Simulation summary

| formula | system | theory | remark | result |
|---|---|---|---|---|
| 4-atom Pd cluster on the Co(0001) surface | energetically preferred 3D or upright adsorption geometry | RPBE | - | closest Pd···Pd contact within the cluster 2.67 Å; distance to the nearest surface Co atom 2.50 Å; net Bader charge of the cluster -0.62 e; Σm_Hirshfeld over the cluster atoms (spin only) 1.4 μB; cluster–support adhesion energy, E_adh (gas-phase cluster fixed in the adsorbed geometry as reference, positive for binding) 5.57 eV |
| 5-atom Pd cluster on the Cu(111) surface | most stable isomer lying flat on the surface | r2SCAN+rVV10 | - | closest Pd···Pd contact within the cluster 2.69 Å; distance to the nearest surface Cu atom 2.44 Å; net Bader charge of the cluster -0.84 e; Σm_Hirshfeld over the cluster atoms (spin only) 0.0 μB; cluster–support adhesion energy, E_adh (gas-phase cluster fixed in the adsorbed geometry as reference, positive for binding) 11.84 eV |
| Pd_4 cluster on Ru(0001) with a 1/4 ML (2×2) O overlayer in hcp hollow sites | energetically preferred 3D or upright adsorption geometry | r2SCAN+rVV10 | the slab's magnetism may be an artefact | closest Pd···Pd contact within the cluster 2.59 Å; distance to the nearest surface Ru atom 2.61 Å; net Bader charge of the cluster -0.14 e; Σm_Hirshfeld over the cluster atoms (spin only) 0.0 μB; cluster–support adhesion energy, E_adh (gas-phase cluster fixed in the adsorbed geometry as reference, positive for binding) 7.08 eV |
| 3-atom Pd cluster on the Ta(110) surface | most stable isomer lying flat on the surface | r2SCAN+rVV10 | - | closest Pd···Pd contact within the cluster 2.87 Å; distance to the nearest surface Ta atom 2.56 Å; net Bader charge of the cluster -2.17 e; Σm_Hirshfeld over the cluster atoms (spin only) 0.0 μB; cluster–support adhesion energy, E_adh (gas-phase cluster fixed in the adsorbed geometry as reference, positive for binding) 14.32 eV |